Calculated properties

| crystal | case | method | remark | metastable transition level above valence band (-2/-3) [eV] | metastable transition level below conduction band (-2/-3) [eV] | metastable transition level above valence band (-3/-4) [eV] | metastable transition level below conduction band (-3/-4) [eV] |
|---|---|---|---|---|---|---|---|
| baddeleyite-type HfO2 | vacancy–sulfur complex (V_Hf–S_O) | HSE06 | S_O–v_Hf can rearrange into a lower defect | 3.88 | 1.81 | 3.00 | 2.69 |